DFT results

[Boltzmann equation in r²SCAN] xenotime yttrium orthophosphate (I41/amd): mean lattice thermal conductivity in r2SCAN at 600 K = 8.3 W/(m K)